DFT results

Cd3HgTe4 in Amm2 by SCAN+rVV10 → ΔHf -0.31 eV per atom
monoclinic In2Ga2Te5S in Cm, No. 8 by r²SCAN+rVV10 → ΔHf -0.41 eV per atom
tetragonal AgCuIn in I4mm, No. 107 by HSE06 → ΔHf -0.02 eV per atom
hexagonal MgZrAu2Si2 in P-6m2, No. 187 by MACE-MPA-0 (machine-learned potential) → ΔHf -0.52 eV per atom
monoclinic Ba2ZnCd3Al2Si2 in C2, No. 5 by optB88-vdW (remark: doubtful: it includes the strain energy of another functional's geometry) → ΔHf -0.31 eV per atom
Ba2Bi2O2Te2S in C2/m by LDA (remark: doubtful: it includes the strain energy of another functional's geometry) → ΔHf -1.60 eV per atom
orthorhombic TiNbRu3Ag in Amm2, No. 38 by r²SCAN → ΔHf -0.20 eV per atom
rhombohedral MgCd3S2Se2 in R3m, No. 160 by r²SCAN+rVV10 (remark: doubtful: it includes the strain energy of another functional's geometry) → ΔHf -0.95 eV per atom
TiTaMoIr in F-43m by LDA → ΔHf -0.59 eV per atom
rhombohedral Mg2Cu3Si in R-3m, No. 166 by MACE-MPA-0 (machine-learned potential) → ΔHf -0.23 eV per atom
trigonal Co2SiGe2 in P-3m1, No. 164 by LDA → ΔHf -0.23 eV per atom
tetragonal Cs2HgTe2 in I4/mmm, No. 139 by HSE06 → ΔHf -0.90 eV per atom
orthorhombic Sr2CuS3 in Immm, No. 71 by r²SCAN+SOC → ΔHf -1.68 eV per atom
monoclinic BeZn2CdTe4 in Pm, No. 6 by PBEsol+D3(BJ) (remark: doubtful: it includes the strain energy of another functional's geometry) → ΔHf -0.26 eV per atom
HfSnSe3Te in P3m1 by HSE06 (remark: doubtful: it includes the strain energy of another functional's geometry) → ΔHf -0.82 eV per atom
monoclinic Li5CuO4 in C2/m, No. 12 by HSE06 → ΔHf -1.60 eV per atom
CaO in F-43m by HSE06 (remark: doubtful: it includes the strain energy of another functional's geometry) → ΔHf -2.82 eV per atom; vs experiment: CaO (cubic, Fm-3m): formation enthalpy -635.5 kJ/mol (293 K)
MgPt2Al in I4/mmm by vdW-DF3-opt1 → ΔHf -0.94 eV per atom
TaNb3Ni2 in Fmm2 by r²SCAN → ΔHf -0.19 eV per atom
Ca2Ge3 in C2/m by r²SCAN → ΔHf -0.34 eV per atom
tetragonal B4P2NSb in P-4m2, No. 115 by RPA@r²SCAN → ΔHf 0.02 eV per atom
rhombohedral Rb3TeO3F3 in R3, No. 146 by MS0 → ΔHf -2.07 eV per atom
rhombohedral Cr2Se3 in R-3c, No. 167 by PBEsol → ΔHf -0.46 eV per atom; vs experiment: Cr2Se3 (γ): formation enthalpy -246.7 kJ/mol (298.15 K, from Gibbs energy at 453 K and calorimetric entropies, electrochemical cell)
trigonal Cs2PbF6 in P-3m1, No. 164 by HSE06 → ΔHf -2.51 eV per atom
tetragonal Ru4Al3Ge in P4/mmm, No. 123 by RPA@PBEsol (remark: doubtful: it includes the strain energy of another functional's geometry) → ΔHf -0.55 eV per atom
tetragonal BaCa2LaAu in P4/mmm, No. 123 by r²SCAN → ΔHf -0.32 eV per atom
monoclinic Sr2CaSnSe4 in P2/m, No. 10 by PET-MAD-S 1.6 (machine-learned potential) → ΔHf -1.85 eV per atom
tetragonal ZrNb2Al2 in P4/mbm, No. 127 by r²SCAN+SOC → ΔHf -0.37 eV per atom
cubic TaRh2Cu in Fm-3m, No. 225 by r²SCAN+D3(BJ) → ΔHf -0.49 eV per atom
hexagonal NbCu in P63/mmc, No. 194 by HSE06 → ΔHf 0.67 eV per atom
orthorhombic WVGe2Si2 in Amm2, No. 38 by r²SCAN → ΔHf -0.15 eV per atom
rhombohedral Sc2SeTe in R-3m, No. 166 by PBEsol → ΔHf -1.45 eV per atom